Computed values

1. single K atom on a pristine 2D GaSe sheet, one monolayer thick and freestanding, relaxed adsorption geometry: r2SCAN+rVV10 (remark: the spin state depends on the k-mesh) Hirshfeld moment of K 0.03 μB, net spin moment 1 μB
2. single K atom on free-standing monolayer 1H-WS2 with one S of the top layer substituted by O, where the adatom comes to rest after approaching the upper face: r2SCAN+rVV10 (remark: the spin state depends on the k-mesh) Hirshfeld moment of K 0.00 μB, net spin moment 1 μB
3. one K atom on defect-free freestanding single-layer 1T-PtS2, relaxed adsorption geometry: r2SCAN+rVV10 (remark: the spin state depends on the k-mesh) Hirshfeld moment of K 0.03 μB, net spin moment 1 μB
4. single K atom on freestanding 1T-TiS2 monolayer with two S vacancies at nearest sites on opposite faces, relaxed adsorption geometry: r2SCAN+rVV10 (remark: the spin state depends on the k-mesh) Hirshfeld moment of K 0.01 μB, net spin moment 4.99 μB
5. one K atom on defect-free freestanding single-layer 1T-SnS2, relaxed adsorption geometry: r2SCAN+rVV10 (remark: the spin state depends on the k-mesh) Hirshfeld moment of K 0.01 μB, net spin moment 1 μB